Within rVV10, an Au substitutional on Sb in tetradymite-type Sb₂SeTe₂ (1 of 14 replaced) is found to have a substitutional energy of 1.29 eV.
Within r2SCAN, a neutral Zr vacancy in Zr₄NiCu (#124) (24-atom host supercell, chemical potentials taken from the elemental phases) is found to have a formation enthalpy of 2.49 eV.
Within r2SCAN, a neutral C interstitial in V2MoFe (P4/mmm) (32-atom cell, from the pure elements) is found to have a formation enthalpy of -0.68 eV.
Within PBEsol, the (11-20) Pt₃Cu surface (#166) (8.2 Å slab) is found to have a surface energy per unit area of 2.37 J/m^2.
A Sc substitutional on W in WAlO₄ (#65) (1 of 4 replaced) was studied in PBEsol (remark: doubtful: the average over energy may be far from the value at the Fermi level itself, and can even change the other way), where its mean density of states in a window of roughly ±0.4 eV centred on EF equals 0.123 states/eV per atom.
A Sb substitutional on Se (next to 4 Ca and 1 Sn) in Ca₂SnSe₄ (#55) (1 of 16 replaced) was studied in LDA, where its theoretical E_LUMO − E_HOMO equals 0.000 eV.
A freestanding sheet of ordered In₀.₈₇₅Ga₀.₁₂₅Se (#160) (1L) was studied in r2SCAN+rVV10, where its formation energy equals -0.60 eV/atom.
Within MACE-MPA-0 (machine-learned potential), Mn₂Fe₂Ni₃ (#160) is found to have a single-crystal elastic constant C44 of 69.62 GPa and a Poisson's ratio (Voigt–Reuss–Hill average) of 0.267.
Ag₄Zn₂TiGeSe₈ (#5) was studied in r2SCANh, where its theoretical E_gap equals 1.74 eV.
Within HSE12, D024 TiPt₃ (#194) is found to have a mean density of states in a window of roughly ±0.4 eV centred on EF of 0.177 states/eV per atom.
Within r2SCAN, the (010) double perovskite Sr₂LuBiO₆ surface (11.9 Å slab) is found to have a surface energy per unit area of 1.29 J/m^2.
Within r2SCAN, the (111) Sc₆In₂N surface (#225) (10.3 Å slab) is found to have an avg. NN distance rNN of 2.415 Å, a geometric slab thickness excluding atomic radii of 7.861 Å and a smallest interatomic separation of 2.176 Å.
A neutral Nb interstitial in KBa3Nb4O12 (P4/mmm) (40-atom cell, from the pure elements) was studied in vdW-DF-cx (remark: doubtful: it includes the strain energy of another functional's geometry), where its formation enthalpy equals 6.54 eV.
Within SevenNet-0 (machine-learned potential), Zr₄RhGe (#97) is found to have a single-crystal elastic constant C44 of 13.99 GPa, a Poisson's ratio (Voigt–Reuss–Hill average) of 0.437, a longitudinal wave velocity of the polycrystalline aggregate of 4.449 km s⁻¹, a transverse sound velocity vt of the polycrystalline aggregate of 1.489 km s⁻¹ and an elastic-constant Debye temperature TD of 185.4 K.
Within HSE06, a neutral La vacancy in La₂RuPt₃As₄ (#115) (30-atom simulation cell) is found to have a mean density of states in a window of roughly ±0.4 eV centred on EF of 0.375 states/eV per atom.
Within SCAN+rVV10, a Mo substitutional on Cd in cadmium diarsenide (CdAs₂) (#98) (1 of 16 replaced) (remark: doubtful: it includes the strain energy of another functional's geometry) is found to have a substitutional energy of 2.70 eV.
W4Ru3Ir (Fmm2) was studied in PET-OMAD-S (machine-learned potential), where its transverse sound velocity vt of the polycrystalline aggregate equals 2.735 km s⁻¹ and its elastic-constant Debye temperature TD equals 373.3 K.
A Zn substitutional on Ga (8-fold site) in La₂Pt₄PdGa₃ (#21) (1 of 9 replaced) was studied in PBEsol, where its substitutional energy equals 0.28 eV.
Within DD-RSH-CAM, InGa2As3 (P-4m2) is found to have a theoretical max. energy gap near EF of 0.852 eV and a theoretical E_LUMO − E_HOMO of 0.852 eV.
TiRu₅Si₄ (#123) was studied in PBEsol, where its single-crystal elastic constant C33 equals 473.8 GPa, its single-crystal elastic constant C44 equals 82.96 GPa, its Poisson's ratio (Voigt–Reuss–Hill average) equals 0.315, its longitudinal wave velocity of the polycrystalline aggregate equals 6.923 km s⁻¹, its transverse sound velocity vt of the polycrystalline aggregate equals 3.600 km s⁻¹ and its elastic-constant Debye temperature TD equals 514.6 K.
the (001) Sc₂Ge surface (#129) (14.8 Å slab) was studied in HSE06, where its mean density of states in a window of roughly ±0.2 eV centred on EF equals 0.268 states/eV per atom.
Within HSE06, the (11-20) MgSc₂Au₄In surface (#166) (7.0 Å slab) is found to have a mean density of states in a window of roughly ±0.2 eV centred on EF of 0.445 states/eV per atom.
Within PBEsol, Cd3Hg2ZnSe6 (Pm) is found to have a theoretical E_LUMO − E_HOMO of 0.000 eV.
CdHgZn₂TeSe₃ (#6) was studied in HSE12, where its theoretical E_gap equals 1.09 eV.